At the r²SCAN+rVV10 level, ordered GaSb$_{0.5}$As$_{0.5}$ (space group Pna2$_1$) shows a magnetization M of 0.00 μB/atom.
At the r2SCAN level, ReO2 (space group P42/mnm) shows a plasma energy (minimum over polarisation directions) of 3.80 eV, a principal plasma energy ratio ħω_p,mid/ħω_p,max of 0.51, a total solar absorptance of a smooth, flat surface of 41 % and a visible light transmittance of a film 20 nm thick of 21 %.
According to r2SCAN, PtRe$_2$O$_6$ (space group P-31m) has a modulus of elasticity in shear of 148 GPa and a Young's modulus (Y) of 374 GPa.
At the r2SCAN level, the (021) face of Ni$_2$RhIr$_2$ (space group Cmcm) shows a vacuum work function of 5.13 eV.
According to r2SCAN, Tb5Ge3C (space group P63/mcm) has a mean atomic volume of 22.7 A^3/atom.
At the HSE06, on the structure from r²SCANh level, La2Ti2O7 (space group P21) shows an optical dielectric constant ε$_∞$ calculated with HSE06 of 4.74.
At the r2SCAN level, the (111) face of δ-TiH$_2$ shows a surface energy σ of 1.34 J/m^2.
According to r2SCAN, ordered Zr$_{0.5}$Ti$_{0.5}$B$_2$ (space group P6/mmm) (spin-orbit: if heavy) has a r2SCAN square-wire resistivity ρ (w = 8 nm, T = 300 K, any SOC correction included) of 26.4 μΩ cm.
According to r²SCAN+rVV10, from the optical spectrum, In$_2$SbTe (space group R-3m) has a Drude plasma frequency of 5.63 eV.
According to r²SCAN+rVV10, Tl$_4$In$_8$Sn$_3$Te$_{19}$ (space group C2) has a mean atomic volume of 36.4 A^3/atom.
At the r²SCAN+rVV10 level, Bi$_2$TeS$_2$ (space group R3m) (temperature: 300) shows a maximum directional lattice thermal conductivity at 300 K from the Boltzmann transport equation with r2SCAN of 2.18 W m⁻¹ K⁻¹, a κ$_L$ (avg., isotopically pure, 300 K, r2SCAN-BTE) of 1.75 W m⁻¹ K⁻¹, a four-phonon scattering rate of heat-carrying phonons normalized to their total rate at 300 K (Boltzmann equation, r2SCAN functional) of 8.5 %, a r2SCAN BTE mean free path Λ$_{50}$ at 50% thermal conductivity accumulation at 300 K of 42.7 nm, a lattice contribution to the thermal conductivity along a at 300 K (Boltzmann transport, r2SCAN functional) of 2.18 W m⁻¹ K⁻¹ and a b-axis lattice thermal conductivity at 300 K from the Boltzmann transport equation with r2SCAN of 2.18 W m⁻¹ K⁻¹.
According to r2SCAN, the (013) surface of Fe3Pt (space group Immm) has a surface energy σ of 2.35 J/m^2.